compound  case  method  remark  isotropic part of the manganese-55 hyperfine interaction [MHz]  uniaxial hyperfine parameter b of manganese-55 (defined by A∥ = a + 2b) [MHz]
GaN  Mg–Mn complex (MgGa–MnGa), charge +1, spin 1, about Cs symmetry, nucleus: Mn with 4 N at 1.76 to 1.82 Å, part of the defect and with the most spin  DD-PBE0 on HSE06 geometries  transition-metal guests' couplings missed their lab check; the orbital term is left out, and may be large  -77.9  11.6